thiourea (CH4N2S) [Pnma], at 3 GPa
functional: r2SCAN+D4
computed band gap: 3.44 eV

Ag2SnSiTe4 [Fmm2]
functional: PET-MAD-S 1.6 (machine-learned potential)
volume: 32.0 Å³ per atom

MoFeIr2 [Pmmm]
functional: rSCAN
remark: not the ground state
density of states within about 0.2 eV of the Fermi level: 0.651 states/eV per atom
mean Fermi velocity: 4.818 10⁵ m/s
spin polarisation near the Fermi level: -22.93 %
largest spin moment on one atom: 2.993 μB

AuSi4P2 [C2/m]
functional: HSE03+SOC
density of states within about 0.2 eV of the Fermi level: 0.248 states/eV per atom